formula, space group, case, theory, result
Rb2PtS2, Immm, -3% biaxial strain in the (001) plane, GGA-PBE, d_max from S to its first coordination shell 2.367 Å; out-of-plane strain ε⊥ for the (001) orientation 1.744 %
Ag5SbS4, Cmc21, -, GGA-PBEsol, d_max from S to its first coordination shell 2.868 Å